Calculated properties

[RPBE + dilute-defect thermodynamics] Al3Zr [I4/mmm], 0.2 at.% excess Al, D023 structure (remark: the same calculation in r2SCAN missed its lab check on diffusion in compounds): Q_eff for basal-plane diffusion via Al vacancies at 300 °C, E_f + E_m = 2.79 eV, Q_eff for basal-plane diffusion via Zr vacancies at 300 °C, E_f + E_m = 3.33 eV, apparent basal-plane diffusion activation energy at 300 °C, Zr antisite–vacancy complex mechanism, formation plus migration = 6.18 eV, E_a,eff(Al_i, basal, 300 °C), formation + migration = 2.45 eV, E_a,eff(Zr_i, basal, 300 °C), formation + migration = 6.43 eV
[PBEsol + dilute-defect thermodynamics] Al2Ti [No. 65], Al-rich by 0.2 at.%, lattice parameter a smaller than b (remark: the same calculation in r2SCAN missed its lab check on diffusion in compounds): effective Arrhenius activation energy at 300 °C for vacancy-mechanism diffusion along [010] via V_Al, vacancy formation included = 3.69 eV, effective Arrhenius activation energy at 300 °C for vacancy-mechanism diffusion along [010] via V_Ti, vacancy formation included = 3.04 eV, total effective activation energy Q_b for diffusion parallel to the b axis by the Ti antisite/vacancy defect pair at 300 °C, sum of formation and migration terms = 6.00 eV, effective activation energy for diffusion via Al interstitials along the b axis at 300 °C (formation + migration) = 5.27 eV
[PBEsol + dilute-defect thermodynamics] Al3Li [No. 221], Li-rich by 0.2 at.% (remark: the same calculation in r2SCAN missed its lab check on diffusion in compounds): Q_eff (E_f + E_m) for diffusion via Al vacancies at 300 °C = 1.60 eV, total effective activation energy Q for diffusion by the Al antisite/vacancy defect pair at 300 °C, sum of formation and migration terms = 2.16 eV, total effective activation energy Q for diffusion by the Li antisite/vacancy defect pair at 300 °C, sum of formation and migration terms = 1.77 eV, effective activation energy for divacancy-mediated diffusion at 300 °C (formation + migration) = 2.12 eV, Arrhenius activation energy of diffusion by Al interstitials at 300 °C, including defect formation and migration = 2.58 eV, Arrhenius activation energy of diffusion by Li interstitials at 300 °C, including defect formation and migration = 2.15 eV
[PBEsol + dilute-defect thermodynamics] Al2Lu [No. 227], Lu-rich by 0.2 at.% (remark: the same calculation in r2SCAN missed its lab check on diffusion in compounds): Q_eff (E_f + E_m) for diffusion via Al vacancies at 300 °C = 1.81 eV, Q_eff (E_f + E_m) for diffusion via Lu vacancies at 300 °C = 3.89 eV, total effective activation energy Q for diffusion by the Al antisite/vacancy defect pair at 300 °C, sum of formation and migration terms = 7.26 eV, total effective activation energy Q for diffusion by the Lu antisite/vacancy defect pair at 300 °C, sum of formation and migration terms = 1.86 eV, effective activation energy for divacancy-mediated diffusion at 300 °C (formation + migration) = 4.60 eV, Arrhenius activation energy of diffusion by Al interstitials at 300 °C, including defect formation and migration = 4.50 eV
[RPBE + dilute-defect thermodynamics] Pd2Al3 [P-3m1], 0.2 at.% excess Al (remark: the same calculation in r2SCAN missed its lab check on diffusion in compounds): effective diffusion activation energy, Al vacancy mechanism, c direction, 300 °C, including vacancy formation and migration = 2.92 eV, Q_eff (Al interstitial, ∥ c, 300 °C), formation plus migration = 0.75 eV
[RPBE + dilute-defect thermodynamics] Al3Ta [I4/mmm], 0.2 at.% excess Al, D022 structure (remark: the same calculation in r2SCAN missed its lab check on diffusion in compounds): Q_eff for basal-plane diffusion via Al vacancies at 300 °C, E_f + E_m = 2.76 eV, apparent basal-plane diffusion activation energy at 300 °C, Al antisite–vacancy complex mechanism, formation plus migration = 4.76 eV, apparent basal-plane diffusion activation energy at 300 °C, Ta antisite–vacancy complex mechanism, formation plus migration = 5.54 eV, E_a,eff(Al_i, basal, 300 °C), formation + migration = 4.57 eV, E_a,eff(Ta_i, basal, 300 °C), formation + migration = 8.23 eV
[PBEsol + dilute-defect thermodynamics] HfAl [No. 63], Hf-rich by 0.2 at.% (remark: the same calculation in r2SCAN missed its lab check on diffusion in compounds; a lower path may exist): effective Arrhenius activation energy at 300 °C for vacancy-mechanism diffusion along [010] via V_Al, vacancy formation included = 6.85 eV, effective Arrhenius activation energy at 300 °C for vacancy-mechanism diffusion along [010] via V_Hf, vacancy formation included = 5.43 eV, total effective activation energy Q_b for diffusion parallel to the b axis by the Al antisite/vacancy defect pair at 300 °C, sum of formation and migration terms = 7.56 eV, total effective activation energy Q_b for diffusion parallel to the b axis by the Hf antisite/vacancy defect pair at 300 °C, sum of formation and migration terms = 3.50 eV, effective activation energy for divacancy-mediated diffusion along the b axis at 300 °C (formation + migration) = 6.80 eV, effective activation energy for diffusion via Hf interstitials along the b axis at 300 °C (formation + migration) = 4.87 eV
[r2SCAN + dilute-defect thermodynamics] Al3V [No. 139], tetragonal D0_22, Al excess of 0.2 at.% (remark: this method missed its lab check on diffusion in compounds): Q_eff for basal-plane diffusion via Al vacancies at 300 °C, E_f + E_m = 3.21 eV
[PBEsol + dilute-defect thermodynamics] Cu3Al [No. 59], Al-rich by 0.2 at.%, lattice parameter a smaller than b (remark: the same calculation in r2SCAN missed its lab check on diffusion in compounds): effective diffusion activation energy, Al vacancy mechanism, c direction, 300 °C, including vacancy formation and migration = 6.22 eV, effective diffusion activation energy, Cu vacancy mechanism, c direction, 300 °C, including vacancy formation and migration = 1.90 eV, Q_eff (Cu interstitial, ∥ c, 300 °C), formation plus migration = 3.52 eV
[PBEsol + dilute-defect thermodynamics] AuAl [P21/m], 0.2 at.% excess Au, cell with β = 92° (remark: the same calculation in r2SCAN missed its lab check on diffusion in compounds): effective Arrhenius activation energy at 300 °C for vacancy-mechanism diffusion along [010] via V_Al, vacancy formation included = 1.16 eV, effective activation energy for diffusion via Au interstitials along the b axis at 300 °C (formation + migration) = 1.63 eV
[r2SCAN + dilute-defect thermodynamics] Al4Ca [No. 139], Ca-rich by 0.2 at.% (remark: this method missed its lab check on diffusion in compounds): Q_eff for basal-plane diffusion via Al vacancies at 300 °C, E_f + E_m = 0.46 eV, apparent basal-plane diffusion activation energy at 300 °C, Ca antisite–vacancy complex mechanism, formation plus migration = 1.48 eV, E_a,eff(Al_i, basal, 300 °C), formation + migration = 2.79 eV
[RPBE + dilute-defect thermodynamics] Al3Lu [No. 221], Lu-rich by 0.2 at.% (remark: the same calculation in r2SCAN missed its lab check on diffusion in compounds): Q_eff (E_f + E_m) for diffusion via Al vacancies at 300 °C = 1.40 eV, total effective activation energy Q for diffusion by the Lu antisite/vacancy defect pair at 300 °C, sum of formation and migration terms = 1.44 eV, Arrhenius activation energy of diffusion by Al interstitials at 300 °C, including defect formation and migration = 2.22 eV
[PBEsol + dilute-defect thermodynamics] Ni2Al3 [No. 164], Ni-rich by 0.2 at.% (remark: the same calculation in r2SCAN missed its lab check on diffusion in compounds): Q_eff for basal-plane diffusion via Al vacancies at 300 °C, E_f + E_m = 3.18 eV, Q_eff for basal-plane diffusion via Ni vacancies at 300 °C, E_f + E_m = 3.64 eV, E_a,eff(Ni_i, basal, 300 °C), formation + migration = 2.48 eV
[r2SCAN + dilute-defect thermodynamics] Ni5Al3 [No. 65], Al-rich by 0.2 at.%, lattice parameter a smaller than b (remark: this method missed its lab check on diffusion in compounds; a lower path may exist): effective diffusion activation energy along [100] at 300 °C, Al vacancy mechanism, sum of formation and migration energies = 4.29 eV, E_a = E_f + E_m for diffusion along [100] mediated by Al antisite-vacancy pairs at 300 °C, effective value = 3.20 eV, effective activation energy for divacancy-mediated diffusion along the a axis at 300 °C (formation + migration) = 4.18 eV, Q_eff (E_f + E_m) for diffusion via Al interstitials, ∥ a, 300 °C = 4.88 eV
[r2SCAN + dilute-defect thermodynamics] Al8Mo3 [No. 12], Mo excess of 0.2 at.%, monoclinic cell setting with β = 101° (remark: this method missed its lab check on diffusion in compounds): effective Arrhenius activation energy at 300 °C for vacancy-mechanism diffusion along [010] via V_Al, vacancy formation included = 2.39 eV, effective activation energy for diffusion via Al interstitials along the b axis at 300 °C (formation + migration) = 4.70 eV
[RPBE + dilute-defect thermodynamics] ScAl [No. 221], Al-rich by 0.2 at.% (remark: the same calculation in r2SCAN missed its lab check on diffusion in compounds): Q_eff (E_f + E_m) for diffusion via Al vacancies at 300 °C = 3.07 eV, Q_eff (E_f + E_m) for diffusion via Sc vacancies at 300 °C = 1.43 eV, total effective activation energy Q for diffusion by the Al antisite/vacancy defect pair at 300 °C, sum of formation and migration terms = 1.24 eV, total effective activation energy Q for diffusion by the Sc antisite/vacancy defect pair at 300 °C, sum of formation and migration terms = 4.58 eV, effective activation energy for divacancy-mediated diffusion at 300 °C (formation + migration) = 2.55 eV, Arrhenius activation energy of diffusion by Al interstitials at 300 °C, including defect formation and migration = 3.32 eV